First-principles data

harmonic transition-state theory on rev-vdW-DF2 run on reaction Ru(chd)(CO)2* → Ru(chd)(CO)* + CO* on Ru(10-15), chd: 1,3-cyclohexadiene (remark: this method missed its lab check on barriers; an adsorbate's ring lies on the surface, and has nearly left its metal) finished: log10(k_rev/s⁻¹) at 300 °C, per site at unit coverages = 10.8
PBEsol run on tungsten (W) (space group Pm-3n), A15-type, [100] tensile loading, transverse and shear stresses relaxed (remark: the same calculation in r2SCAN missed its lab check; in r2SCAN an instability sets in before the peak) finished: ideal tensile strength (first maximum of the true stress) = 49.4 GPa
r²SCAN+rVV10 run on OH-covered bixbyite In2O3(111), bridging OH site density 3.4 per nm², reaction O-GaCl2* + H2O → O-GaCl(OH)* + HCl (co-reactant's ligand exchange; following O-H* + GaCl3 → O-GaCl2* + HCl; the grafted Ga is bonded to one O and one OH of the surface), A = 1.78 nm² per surface cell finished: interatomic distance of the newly created Ga-O bond in the reaction product = 1.83 Å
r²SCAN+rVV10 run on otherwise H-terminated 4H-SiC(0001) with bilayer steps, reaction SiH3* + H* → SiH2* + H2(g) (elimination from an adsorbed fragment; the group's H leaves with the other site's H) at an atom of a step's edge and a top atom bonded to it (C-SiH3 and Si-H), A = 2.62 nm² per surface cell (remark: not checked against measurements) finished: reaction energy ΔEr to the isolated products = 1.85 eV, energy of reaction to the adsorbed products (desorption not included) = 1.83 eV, energy of desorption of the gaseous product = 0.03 eV
rev-vdW-DF2 run on hydroxylated α-cristobalite SiO2(101) (single silanols, 4.9 OH/nm²), band of the O-H stretch of weakly hydrogen-bonded OH bonded to Si (one mode per cell) at the reacting site before the step O-Ru(C5H5)* + H2O + H2O → O-Ru(OH)* + CpH + H2O (earlier: RuCp2 binds at O-H and loses Cp as CpH), in-plane cell area of 1.6 nm² finished: mean internuclear distance r of the bonds taking part in the stretch = 0.982 Å
rev-vdW-DF2 run on uncovered (111) face of iridium, band of the symmetric C-H stretch of CH2 bonded to C and Ir (one mode per cell) at the reacting site after the step Ru(EtCp)2 → C14H17Ru* + H* (Ru(EtCp)2 dissociates at a C-H bond of an ethyl's CH3), in-plane cell area of 1.0 nm² (remark: such values missed their lab check in r2SCAN+rVV10; the product may have lower forms) finished: ν̃_harm = 2900 cm-1
r2SCAN run on amorphous In-Ga-Zn oxide (In:Ga:Zn = 2:1:2), In atom (bonded to 6 O; 2.65 Å from the defect) at interstitial H (charge -1; as a hydroxyl; nearest metals In at 2.6 Å, Zn at 2.6 Å, Zn at 2.6 Å, In at 2.7 Å and In at 2.8 Å) (remark: such values missed their lab check, which had only other elements; a learned potential made the glass; it may ionize in a larger cell; metals trap two of the electrons, and in HSE06 such forms are almost never as stable as charge +1) finished: ¹¹⁵In nuclear quadrupole coupling constant (C_Q) = 232 MHz, electric field gradient asymmetry parameter = 0.34
RPBE//rev-vdW-DF2 run on SiCl2I2_ads → SiClI2_ads + Cl_ads on silicon-terminated Mo5Si3(110) (remark: not checked against measurements) finished: energy of reaction with all species adsorbed separately = -0.98 eV
r2SCAN run on Cl at the Ru(0001)/β-Si3N4(0001) coincidence interface, most stable interstitial site, solute density one per 1.58 nm², cells matched 25:3 at the surfaces, in-plane twist 30°, Si3N4 strains 2.6% and 2.6% (remark: not checked against measurements; an idealized interface, with no sites tried inside the Si3N4) finished: E_seg vs. substitutional solute in bulk Ru (E_seg < 0: segregation favored) = -3.33 eV
HSE06 run on zinc-blende GaAs (space group F-43m), N on As's site next to Se on As's site, charge 0, spin 1/2, about Cs symmetry, nucleus: Ga with 4 As at 2.45 to 2.47 Å, 4.31 Å from the atom with the most spin, mean of 2 alike (remark: this charge is never the stable one; the cell is far too small for this state; rough, as it's sensitive to the k-mesh; the isotropic part lacks core polarization) finished: gallium-69 hyperfine parameter along the principal axis of weakest coupling = 188 MHz, gallium-69 hyperfine parameter along the principal axis of second-strongest coupling = 190 MHz, ⁶⁹Ga principal hyperfine coupling constant (largest in magnitude) = 199 MHz
transition-state theory on r²SCAN+rVV10 run on individual Fe adatom at the Ag(111) B-step with triangular microfacets (remark: this method missed its lab check on barriers; only a scale, as the barrier is under 3 kT) finished: adatom jump rate per path on the terrace at 25 °C = 1.7e+11 s⁻¹, adatom jump rate per path on the terrace at 100 °C = 2.9e+11 s⁻¹, adatom jump rate per path on the terrace at 250 °C = 5.1e+11 s⁻¹, adatom jump rate per path on the terrace at 400 °C = 7e+11 s⁻¹
ωB97X-D3(BJ) run on gaseous SnI4 finished: μ = 0.02 D
rev-vdW-DF2 run on surface reaction (CH3)3CNH2_ads → CH3C(CH2)(CH3)NH2_ads + H_ads on Mo(110) with 1.8 × 10¹⁴ cm⁻² of preadsorbed CH2CHCHCH2, in-plane cell area 1.12 nm² (remark: the layer has a lower arrangement that the search missed) finished: dTS(C-H), breaking bond = 1.52 Å, absolute value of the transition-state imaginary frequency, frozen slab = 1085 cm-1, q_ads(TS), net Bader charge = -0.39 e, change in forward activation energy on including zero-point energy = -0.17 eV
r2SCAN run on initially bare cubic TaN(100), then modified (added F: 10.4 per nm²), recoil ejection of F from the surface, outermost F atom with 1 F-Ta bond to the surface, recoil along the outward surface normal, 0.77 nm² cell, 0 K finished: F–Ta bond length to the surface before the recoil = 1.87 Å, q_Bader of the kicked F (before the kick) = -0.60 e, mean Bader charge on the bonded Ta neighbors before the kick = 2.37 e
r²SCAN ΔSCF on r²SCAN+rVV10 geometries run on hydrogen-passivated Si0.5Ge0.5(100)-2×1 surface (one H on each dimer atom), N atom (in C6H18AlN3; bonded to 2 C and Al, and to Si of the surface) of reacted Al(NMe2)3 (inserted into a surface Ge-Si bond), adsorbed at an areal density of 0.82/nm² (remark: not checked against measurements; one random arrangement of the alloy; other products may be lower) finished: N 1s BE shift referenced to N with 2 C and one Al as bonded neighbours in Al(NMe2)3 vapour = 0.99 eV, initial-state part of the N 1s shift (relative to N bonded to 2 C and Al in gaseous Al(NMe2)3) = 2.84 eV, final-state (screening) part of the N 1s shift (relative to N bonded to 2 C and Al in gaseous Al(NMe2)3) = -1.85 eV
r²SCAN-D4/SMD//B3LYP-D4 run on oxidative reaction of H2O2 with the Si–H bond of the silicon model cluster Si(SiH3)3–H in aqueous medium, microsolvated by 3 additional waters, 1 mol/L etchant, concerted oxidation (remark: this method missed its lab check; the change with temperature is unreliable; another saddle is lower in this method) finished: log10(k_Eyring/s⁻¹) per bond at 80 °C with 1 mol/L etchant = -4.1
r²SCAN+rVV10 run on (100) germanium with a 2×1 dimer reconstruction and every dimer atom singly H-terminated, etch step (*Ge)2(*GeH)Ge(CH3) + HCl(g) → (*Ge)2GeCl(CH3) + *GeH2 (HCl breaking the Ge-Ge dimer bond), simulation cell of 1.28 nm² (remark: its k-points omit Γ, so the gap may be too wide) finished: slab valence band maximum (VBM) including surface states, relative to vacuum, before reaction = -4.78 eV, slab LUMO energy vs. vacuum before the reaction step = -3.39 eV
r2SCAN run on amorphous ternary oxide containing gallium and zinc in a mole ratio of 5 to 1, O atom (bonded to 3 Ga and 1 Zn; 3.38 Å from the defect) at an O vacancy (charge +2; the missing O was bonded to 2 Ga and 1 Zn; nearest metals Ga at 1.8 Å, Zn at 2.4 Å, Ga at 2.5 Å, Ga at 3.2 Å and Ga at 3.5 Å) (remark: such values missed their lab check; a learned potential made the glass) finished: C_Q (e²qQ/h) of ¹⁷O = -3.15 MHz, electric field gradient asymmetry parameter = 0.65
PBEsol on r²SCAN geometries run on Ni2Al3 (space group P-3m1), Mo migration by the vacancy mechanism, on Ni's site, paired with a vacancy of Ni (remark: not checked against measurements; an upper bound; activation energies built on it missed their lab check) finished: migration barrier within the (001) plane = 2.47 eV, upper bound on the migration barrier for three-dimensional diffusion = 3.21 eV, energy of the highest solute–vacancy exchange transition state above the lowest-energy solute–vacancy pair = 2.02 eV
r²SCAN on r²SCAN+rVV10 geometries run on uncovered (110) face of tantalum, adsorbed product of the step W(CO)5* → W(CO)4* + CO* (earlier: W(CO)6 dissociates at its bond to CO), adsorbed at an areal density of 0.81/nm² (remark: the product may have lower forms) finished: work function with the adsorbate present = 4.91 eV
HSE06 run on PZT 50/50 (Pb2ZrTiO6) (space group R3m), substitutional Ni on the Zr site (remark: this charge state isn't settled) finished: shortest Ni–O bond length, q = +6 = 1.85 Å, off-center displacement of Ni (charge state +6) = 0.24 Å, shortest Ni–O bond length, q = 0 = 1.82 Å, off-center displacement of Ni (charge state 0) = 0.30 Å, shortest Ni–O bond length, q = -2 = 2.03 Å, off-center displacement of Ni (charge state -2) = 0.15 Å
optB88-vdW on rev-vdW-DF2 geometries run on clean Cu(100) single-crystal surface, ordered monolayer of the amine C10H6F17N (R-NH2 → RNH2*, R = 1H,1H,2H,2H-perfluorodecyl), 2.25 molecules/nm², 1 per cell (remark: not checked against measurements; noisy by about 0.05 eV) finished: bare-substrate work function = 4.85 eV
HSE06 on r²SCAN geometries run on amorphous ternary oxide containing indium and zinc in a mole ratio of 5 to 1, In atom (bonded to 5 O; 3.94 Å from the defect) at an O vacancy (charge +2; the missing O was bonded to 4 In; nearest metals In at 1.8 Å, In at 2.4 Å, In at 2.9 Å, In at 3.0 Å and Zn at 3.2 Å) (remark: such values missed their lab check, which had only other elements; a learned potential made the glass) finished: ¹¹⁵In nuclear quadrupole coupling constant (C_Q) = -291 MHz
r2SCAN run on c-silicon, substitutional Te impurity complexed with a substitutional Se impurity, lowest-energy configuration for each charge state finished: algebraically smallest eigenvalue of Pij, the elastic dipole tensor, in the 0 charge state (positive if the crystal expands) = 8.7 eV, second-largest principal component of the elastic dipole tensor for charge state 0 (positive if the defect expands the lattice) = 8.7 eV, largest eigenvalue of the defect force-dipole tensor at charge 0 (positive when the defect expands the lattice) = 11.4 eV
r²SCAN+rVV10 run on O2 adsorbed on the bare (110) facet of Nb, coverage 0.81 per nm², reacted: split into 2 × O (on Nb), 1 O-O bond opened finished: min. d(O–Nb), adsorbate O to surface Nb = 2.01 Å
PW6B95-D3(BJ)//ωB97X-D3(BJ) run on pre-reaction complex of Co(acac)2 with (CH3)2NNH2 in the gas-phase protolysis giving Co(CH3N(CH3)NH)(acac) and Hacac, quartet; Hacac: acetylacetone (enol), acac: acetylacetonate (remark: not checked against measurements) finished: enthalpy relative to the separated reactants at 298 K = -52.4 kJ/mol
RPBE//rev-vdW-DF2 run on reaction Si3H8* → SiH3SiH2* + SiH3* on Si-terminated NbSi2(10-12) precovered with 7.8 CH3 per nm², in-plane cell area 1.53 nm² (remark: the surface itself rearranges; it may split as it lands; the saddle has no imaginary mode on a rigid slab; the layer rearranges into a higher form than its reference, and a lower one may exist; may include a further rebuilding of the surface; further bonds break past the saddle; the reactant is unbound in this method, so this means little) finished: activation energy from the adsorbed reactant = 2.08 eV
r²SCAN+rVV10 run on Zn_n cluster (n = 5) adsorbed on a 1T-phase PtSe2 monolayer, unreacted on the surface (remark: this method missed its lab check; the flat form isn't level) finished: flat-lying to heaped or upright conversion energy = 0.17 eV
r2SCAN run on amorphous ternary oxide containing indium and zinc in a mole ratio of 2 to 1, In atom (bonded to 6 O; 3.46 Å from the defect) at an O vacancy (charge +2; the missing O was bonded to 3 In; nearest metals In at 2.4 Å, In at 2.5 Å, Zn at 2.8 Å, In at 3.2 Å and In at 3.4 Å) (remark: not checked against measurements; a learned potential made the glass; without the cell's charged background, about 0.2 eV higher per unit of positive charge; with the core hole its sign may differ) finished: In 1s XPS binding energy shift (initial-state approximation) referenced to the mean of all In sites in the defect-free film = 0.24 eV, initial-state chemical shift of the In 1s XPS binding energy from the same atom's defect-free value = 0.09 eV
r²SCAN+rVV10 run on O-bound H⁺ at the 180° DW on (110) in o-Hf0.5Zr0.5O2 (Pca2_1), tetragonal pattern reversed, polar layers in register, cations ordered in planes alternating along c, charge +1, defect at (0.25, 0.75, 0.25) of the non-polar parent cell, 3-fold O site, one defect per 74 Å² of wall finished: d_min(H) at the lowest-energy domain-wall site = 0.98 Å, Bader atomic charge of H in the minimum-energy configuration at the domain wall = 0.59 e, shortest bond length of H in the energetically favoured domain = 0.97 Å, Bader charge of H in its preferred domain = 0.57 e
optB88-vdW//rev-vdW-DF2 run on Si2H6 decomposition (Si2H6* → 2 SiH3*) on Ni/Si-terminated NiSi(111) predosed with 2.6 PF3 per nm², in-plane cell area 1.16 nm² (remark: not checked against measurements) finished: energy of reaction with all species adsorbed separately = -1.49 eV
r²SCAN+rVV10//rev-vdW-DF2 run on the reaction Zr(CH3CH(CH2)CH3)CpCl2* → ZrCpCl2* + CH3CH(CH2)CH3* on Al-terminated D023-ZrAl3(110) (remark: the same calculation in rev-vdW-DF2 missed its lab check; the barrier may be too low, as DFT didn't follow the whole path) finished: activation energy from the adsorbed reactant = 0.12 eV